Computed values

* CuS2Y (space group Pnma), As_S center (4-fold site), 1 out of 16: BEEF-vdW (remark: doubtful: it includes the strain energy of another functional's geometry) substitution energy 2.98 eV
* 2H-tantalum(IV) selenide (space group P6_3/mmc), Mg_Ta center, 1 out of 8: PET-OMat-S (machine-learned potential) (remark: doubtful: it includes the strain energy of another functional's geometry) substitution energy 1.32 eV
* Br4CaRb2 (space group C2/m), S_Br center (next to 2 Ca), 1 out of 20: BEEF-vdW (remark: doubtful: it includes the strain energy of another functional's geometry) substitution energy 2.54 eV
* cadmium(II) oxide (space group P3m1), Al_Cd center (site 2 of 6), 1 out of 24: PBEsol substitution energy -4.70 eV
* CrIr6Ru (space group P4/mmm), Co_Ru center, 1 out of 4: PBEsol (remark: doubtful) substitution energy -0.01 eV
* Br2HfS2, Te_S center (site 2 of 2) in a sheet, 1 out of 12: PBEsol substitution energy 0.96 eV
* Zr5Ge3 (space group P63/mcm), Sn substituting for Zr (8-fold site), 1 in 20: PBEsol substitution energy 2.11 eV
* Pt3V (space group Pm-3m), W_Pt center, 1 out of 24: SOGGA (remark: doubtful: it includes the strain energy of another functional's geometry) substitution energy 0.46 eV
* cadmium(II) selenide (space group Pmmn), S_Se center (site 1 of 2), 1 out of 12: r²SCAN substitution energy -0.11 eV
* InTi2 (space group Cmcm), Ga_In center, 1 out of 12: optPBE-vdW (remark: doubtful: it includes the strain energy of another functional's geometry) substitution energy -0.52 eV
* CV2 (space group P-3m1), Cd_V center, 1 out of 18: PBEsol substitution energy 3.69 eV
* As3La2PPd4 (space group P-4m2), Au_Pd center (site 1 of 3), 1 out of 16: r²SCAN substitution energy 0.78 eV
* CaGa2Mg (space group P4/mmm), Ag_Mg center, 1 out of 8: PBEsol+SOC substitution energy 0.40 eV
* GeNaO5Sb (space group C2/c), N_O center (site 2 of 3), 1 out of 20: PBEsol+D3 (remark: doubtful: it includes the strain energy of another functional's geometry) substitution energy 4.38 eV
* MgHg2Te3 (space group Cc), Sb substituting for Te (site 1 of 3), 1 in 18: PET-OMat-S (machine-learned potential) substitution energy 1.01 eV
* Y4Rh3Pt (space group P4/mmm), Pd substituting for Pt, 1 in 4: r²SCAN substitution energy 0.74 eV
* CsLaTe2 (space group R-3m), S_Te center, 1 out of 14: PBEsol substitution energy -0.75 eV
* 1T-TiSe2 (space group P-3m1), Au substituting for Ti, 1 in 9: r2SCAN+D3(BJ)-ATM substitution energy 4.88 eV
* pyrochlore calcium pyroniobate, Ru_Ca center, 1 out of 8: r²SCAN substitution energy 7.27 eV
* Cl6In2KY (space group R3), Cd_In center (site 2 of 2), 1 out of 6: PBEsol substitution energy 1.12 eV
* lead tetroxide (space group Pbam), Se_O center (4-fold site), 1 out of 16: r²SCAN substitution energy 2.19 eV
* silver indium diselenide (space group R-3m), Au_In center, 1 out of 7: N12 (remark: doubtful: it includes the strain energy of another functional's geometry) substitution energy 0.93 eV
* Ga5Mo (space group C2/c), Sn_Ga center (10-fold site), 1 out of 30: PBEsol substitution energy 0.97 eV
* γ2-Mn5Al8 (space group R3m), Co substituting for Mn (next to 6 Al and 6 Mn), 1 in 10: r²SCAN substitution energy -0.25 eV
* Ga2GeO5 (space group Pnnm), S substituting for O (site 2 of 4), 1 in 20: MACE-MPA-0+D3(BJ) (machine-learned potential) substitution energy 2.93 eV
* Mg2AuAg (space group Fm-3m), Ca substituting for Mg, 1 in 16: PBEsol substitution energy 0.19 eV
* Bi2Pd3S2 (space group I2_13), Sb_Bi center, 1 out of 8: PBEsol substitution energy 0.03 eV
* Al2CuPtRu2 (space group P4/mmm), Ag_Pt center, 1 out of 4: r2SCAN+SOC substitution energy 1.69 eV
* Hf6CN (space group P-31c), Ti substituting for Hf, 1 in 24: HSE06 substitution energy 0.15 eV
* NiAs-type aluminium arsenide, O_As center, 1 out of 18: HSE06 substitution energy -2.77 eV
* 1T-palladium ditelluride, B_Te center, 1 out of 18: r2SCAN+D3(BJ) substitution energy 3.03 eV
* PtS5Sn3Te3 (space group Cm), Al_Sn center (site 1 of 3), 1 out of 6: HSE06+D3(BJ) substitution energy -1.11 eV